{"compound": "diamond cubic Si", "space_group": "Fd-3m", "system": "interstitial Cr, charge +1, spin 5/2, about Td symmetry, nucleus: Si with 4 Si at 2.33 to 2.42 Å and 1 Cr at 2.47 Å, 2.47 Å from the atom with the most spin, mean of 4 alike", "method": "DD-PBE0 on HSE06 geometries", "remark": "the isotropic part lacks core polarization", "Fermi-contact hyperfine coupling a for silicon-29 [MHz]": 6.79, "b(²⁹Si) (A∥ = a + 2b) [MHz]": 0.94}
{"compound": "cyclo[C(CH3)(SiCl2)CHCHCHCH] adsorbed on Si-terminated ZrSi2(021) (axes c < a < b)", "method": "optB88-vdW//rev-vdW-DF2", "remark": "the same calculation in rev-vdW-DF2 missed its lab check", "formation energy referenced to gas-phase CH4, SiH4, HCl and H2 [eV]": 3.35}